Calculated properties

gas-phase reaction TaMeCl4 → TaCl4 + Me / a collision-limit estimate on PBE0-D3(BJ) (remark: not checked against measurements) / log10 of an upper bound on the high-pressure rate constant in s⁻¹ (200 °C): -6.4 / log10 of an upper bound on the high-pressure rate constant in s⁻¹ (300 °C): -2.2 / log10 of an upper bound on the high-pressure rate constant in s⁻¹ (400 °C): 0.8
aqueous ligand exchange reaction [WO<sub>2</sub>(C<sub>2</sub>H<sub>3</sub>O<sub>2</sub>)(OH)<sub>3</sub>]²⁻ + C<sub>2</sub>H<sub>4</sub>O<sub>2</sub> → [WO<sub>2</sub>(C<sub>2</sub>H<sub>3</sub>O<sub>2</sub>)<sub>2</sub>(OH)<sub>2</sub>]²⁻ + H<sub>2</sub>O, ligand, in any protonation state: acetate / ωB97M-V/SMD//B3LYP-D4 with no outer waters (remark: not checked against measurements, and ωB97M-V/SMD's mean absolute error on binding constants is 8.1 log units) / log10 of the equilibrium constant at 25 °C: 3.7 / standard Gibbs energy of reaction at 25 °C: -20.9 kJ/mol
bare Mo(110), benzotriazole adsorbed, 1.12 nm² cell / transition-state theory on rev-vdW-DF2//r2SCAN+rVV10 (remark: this method missed its lab check on desorption) / Arrhenius activation energy of molecular desorption (250 °C): 3.77 eV / log10 of the rate constant of molecular desorption in s⁻¹ (150 °C): -25.4 / log10 of the rate constant of molecular desorption in s⁻¹ (250 °C): -16.8 / log10 of the rate constant of molecular desorption in s⁻¹ (350 °C): -11.0 / log10 of the rate constant of molecular desorption in s⁻¹ (450 °C): -6.9
gas-phase oxidative-addition pathway from Pt(CH<sub>3</sub>)<sub>2</sub> + Si<sub>2</sub>H<sub>6</sub> to Pt(SiH<sub>3</sub>)<sub>2</sub>(CH<sub>3</sub>)<sub>2</sub> / ωB97X-D3(BJ) / Hirshfeld charge on the Pt in the first reactant: 0.17 e / Si-Si distance (reacting bond in the second reactant): 2.33 Å / Si-Si Mayer bond order (reacting bond in the second reactant): 0.95 / Hirshfeld charge on the Si at the reaction site in the second reactant: 0.2 e